Computed values

According to RPBE on r²SCAN geometries, amorphous W64B20N16 with one tungsten atom removed (mean value over the sites sampled) (remark: not checked against measurements; a learned potential made the glass; sites were chosen for an easy hop of the host's atom) has a barrier for a neighbouring W atom to hop in of 0.75 eV.